Simulation summary

We ran r2SCAN+rVV10 on Bi substituting for Mo (Bi_{Mo}) in 2H-MoTe₂ (remark: this charge state isn't settled) and found that its d_min(Bi–Te), q = +1 is 2.92 Å, its Bi off-site displacement, q = +1 is 0.16 Å, its d_min(Bi–Te), q = 0 is 2.94 Å, its Bi off-site displacement, q = 0 is 0.09 Å, its d_min(Bi–Te), q = -1 is 2.92 Å and its Bi off-site displacement, q = -1 is 0.30 Å.